Computed values

We ran r2SCAN on K2CrO4 (Pnma) and found that its Fröhlich electron-phonon coupling parameter for holes is 10.5. When tin(II) phosphate (P21/c) is calculated with r2SCAN, the Fröhlich electron-phonon coupling parameter for holes is 3.97, the hole-polaron binding energy Eb is 198 meV and the hole polaron effective mass is 4.3 m0. When NH4Be2(BO3)F2 (R3) is calculated with r²SCAN+rVV10 and r²SCAN, the Fröhlich electron-phonon coupling parameter for holes is 7.80. When Au3LaF12 (R-3c) is calculated with r2SCAN, the Fröhlich electron-phonon coupling parameter for holes is 13.0. We ran r2SCAN on ordered Ta1.8Nb0.2O5 (I-4) and found that its Fröhlich electron-phonon coupling parameter for holes is 8.03. We ran r2SCAN on MoZrO5 (C2/c) and found that its Fröhlich electron-phonon coupling parameter for holes is 6.76. When Bi2Sr2Te5 (P-3m1) is calculated with r²SCAN+rVV10 and r²SCAN, the Fröhlich electron-phonon coupling parameter for holes is 1.26, the hole-polaron binding energy Eb is 19 meV and the hole polaron effective mass is 0.81 m0. We ran r2SCAN on BaSrAg2Te2F2 (P4mm) and found that its Fröhlich electron-phonon coupling parameter for holes is 2.73 and its hole-polaron binding energy Eb is 71 meV.